Q: What does r²SCAN give for Au2MnGeS4 in I-4?
A: The hole mass (harmonic mean over directions) is 0.586 m_e, the highest zone-centre vibration of the computed cell is 380.7 cm⁻¹ and the largest spin moment on one atom is 4.291 μB.

Q: What does PBEsol give for MgBiAsO4 in Cm?
A: The hole mass (harmonic mean over directions) is 2.986 m_e and the highest zone-centre vibration of the computed cell is 650.7 cm⁻¹.

Q: What does r²SCAN give for ZnGeTeO6 in P312?
A: The hole mass (harmonic mean over directions) is 3.320 m_e.

Q: What does r²SCAN give for ordered AgGaS1.5Te0.5 in C2?
A: The hole mass (harmonic mean over directions) is 0.369 m_e and the highest zone-centre vibration of the computed cell is 342.9 cm⁻¹.

Q: What does BLYP+D3 give for Zn3In3AsP2Te3 in Cm?
A: The hole mass (harmonic mean over directions) is 0.159 m_e.

Task: estimate the PBEsol result for KNaLi2Be4P4 in C2/m (remark: doubtful).
Answer: hole mass (harmonic mean over directions) 0.439 m_e

Task: estimate the rVV10 result for H2AsPZrO6 in P3 (remark: doubtful).
Answer: hole mass (harmonic mean over directions) 4.219 m_e

Q: What does r²SCAN give for HfZrN2Se in C2/m?
A: The hole mass (harmonic mean over directions) is 0.426 m_e, the highest zone-centre vibration of the computed cell is 681.3 cm⁻¹ and the energy of mixing from Hf2N2Se and Zr2N2Se in the P-3m1 structure is 0.277 meV/atom.

Task: estimate the LDA result for SrPdF6 in Fm-3m (remark: doubtful).
Answer: hole mass (harmonic mean over directions) 5.043 m_e

Task: estimate the r²SCAN result for ordered Sc0.4In0.4Al0.2N in R3m.
Answer: hole mass (harmonic mean over directions) 0.575 m_e

Task: estimate the r²SCAN result for Na3AuC4N4 in R3c (remark: doubtful).
Answer: hole mass (harmonic mean over directions) 4.059 m_e

Task: estimate the PBEsol result for BiInS3 in R-3.
Answer: hole mass (harmonic mean over directions) 1.020 m_e, shear modulus (Hill average) 20.06 GPa, Young's modulus (Hill average) 55.03 GPa, elastic constant C11 102.4 GPa, elastic constant C12 61.95 GPa and elastic constant C13 56.37 GPa

Q: What does MS-PBEl give for AlSnO3 in P-31m?
A: The hole mass (harmonic mean over directions) is 0.493 m_e.

Task: estimate the r²SCAN result for Cd3Mg3S5Te in P3m1.
Answer: hole mass (harmonic mean over directions) 0.350 m_e

Task: estimate the WC result for ordered HfSn0.5Ge0.5O4 in Cmm2.
Answer: hole mass (harmonic mean over directions) 1.791 m_e

Task: estimate the mBEEF result for LaScCu2O4 in P-3m1 (remark: doubtful).
Answer: hole mass (harmonic mean over directions) 1.488 m_e

Task: estimate the HSE06+D3(BJ) result for BTeF in P3m1 (remark: doubtful).
Answer: hole mass (harmonic mean over directions) 0.264 m_e

Q: What does r2SCAN+rVV10 give for ordered Zn2Sn0.5Ge0.5O4 in F-43m (remark: doubtful)?
A: The hole mass (harmonic mean over directions) is 2.326 m_e.

Q: What does r²SCAN give for ordered Rb0.5Li0.5Br in P4/nmm (remark: doubtful)?
A: The hole mass (harmonic mean over directions) is 0.852 m_e.

Task: estimate the TASK result for LiTaO2 in P6_3/mmc.
Answer: hole mass (harmonic mean over directions) 0.660 m_e

Q: What does HLE17 give for ordered InSe2.5S0.5 in P1 (remark: doubtful)?
A: The hole mass (harmonic mean over directions) is 1.232 m_e.

Q: What does PBEsol give for KLiPdF6 in P312 (remark: doubtful)?
A: The hole mass (harmonic mean over directions) is 6.631 m_e.

Q: What does PBEsol give for ordered Mg0.5Zn0.5Se in P3m1?
A: The hole mass (harmonic mean over directions) is 0.344 m_e, the shear modulus (Hill average) is 19.19 GPa, the Young's modulus (Hill average) is 51.59 GPa, the energy relative to the P-4m2 structure is 2.94 meV/atom and the Poisson's ratio (Hill average) is 0.344.

Q: What does HSE12 give for Al2BiSbO8 in Immm?
A: The hole mass (harmonic mean over directions) is 1.262 m_e, the shear modulus (Hill average) is 123.6 GPa, the Young's modulus (Hill average) is 312.9 GPa, the highest zone-centre vibration of the computed cell is 805.5 cm⁻¹, the energy of mixing from AlBiO4 and AlSbO4 in the Cmmm structure is 5.673 meV/atom and the Poisson's ratio (Hill average) is 0.266.